Rh2FeGa [Fm-3m, no. 225], (211)-oriented surface; DFT (r2SCAN); work function 4.35 eV
Er3CoI3 [P21/m, no. 11], (20-1)-oriented surface, treated as non-magnetic; r2SCAN+rVV10; work function 3.69 eV
super-Cmcm InSb, (021)-oriented surface; RPBE; work function 4.17 eV; vs measured: InSb (zinc blende, F-43m): work function = 4.77 eV
LaTh [P4/mmm, no. 123], (100)-oriented surface; DFT (r2SCAN); work function 3.07 eV
Zr4SnC3 [P63/mmc, no. 194], (10-10)-oriented surface; DFT-PBEsol; work function 3.69 eV
Na2Th2Ir5Si5 [P4/nmm], (001) surface; r2SCAN+rVV10; work function 2.94 eV
Y4Si9 [P-6, no. 174], (0001)-oriented surface; r2SCAN+rVV10; work function 4.58 eV
Ti2ZnN [Cmcm, no. 63], (150)-oriented surface; DFT (r2SCAN); work function 3.72 eV
Y5Rh4Ge10 [P4/mbm, no. 127], (110)-oriented surface; DFT (r2SCAN); work function 3.49 eV
Mo2P [Pnnm, no. 58], (100)-oriented surface; DFT (r2SCAN); work function 4.92 eV
IrGe2 [P2/m, no. 10], (101)-oriented surface; DFT (r2SCAN); work function 4.61 eV
Cr3Si-type Nb3Pt, (210)-oriented surface; DFT (r2SCAN); work function 4.10 eV
Fe2Pd2PtAl [P2/m], (111) surface; DFT (r2SCAN); work function 4.75 eV
V8GaC4 [C2/m, no. 12], (201)-oriented surface; r2SCAN+rVV10; work function 4.15 eV
TiB2 [I41/amd, no. 141], (112)-oriented surface; DFT-PBEsol; work function 4.59 eV; vs measured: TiB2 (P6/mmm): work function = 4.19 eV
V6TcRu [I4/mmm], (211) surface; DFT (r2SCAN); work function 3.80 eV
NiIr3 [I4/mmm, no. 139], (110)-oriented surface; DFT (r2SCAN); work function 4.94 eV
CsBaRu4As4 [P4/mmm, no. 123], (001)-oriented surface; DFT (r2SCAN); work function 0.83 eV
NiZr2N2Se2 [R-3m], (0001) surface; DFT (r2SCAN); work function 4.88 eV
La2Pd5Si2 [P4/mmm, no. 123], (103)-oriented surface; DFT (r2SCAN); work function 3.49 eV
Pd6Zn2B [Fm-3m, no. 225], (111)-oriented surface; DFT (r2SCAN); work function 4.66 eV
Zr6ON2 [Pnnm, no. 58], (213)-oriented surface; DFT (r2SCAN); work function 3.15 eV
CsHf3Te3 [P63/m], (10-10) surface; r2SCAN+rVV10; work function 3.21 eV
La3RhC4 [C2/m, no. 12], (20-1)-oriented surface; DFT (r2SCAN); work function 2.85 eV
Ta2Co3Si [P63/mmc, no. 194], (21-30)-oriented surface; DFT (r2SCAN); work function 4.30 eV
VW4Ge2Si [I4/mcm, no. 140], (211)-oriented surface; DFT-PBEsol; work function 4.61 eV
NiCu2Zn [P4/mmm, no. 123], (111)-oriented surface, treated as non-magnetic; DFT (r2SCAN); work function 4.84 eV
HfSiAs [I4/mmm, no. 139], (001)-oriented surface; DFT (r2SCAN); work function 5.41 eV
KThIr3Si3 [P4/nmm], (001) surface; r2SCAN+rVV10; work function 2.35 eV
Fe3ZnC [Pm-3m], (111) surface; DFT (r2SCAN); work function 5.02 eV
TaN [P63/mmc], (10-10) surface; DFT (r2SCAN); work function 4.07 eV; vs measured: TaN (phase not stated): work function = 4.3 eV (film, approximate, gate metal)
YCo3B2 [P6/mmm, no. 191], (10-11)-oriented surface; DFT (r2SCAN); work function 3.94 eV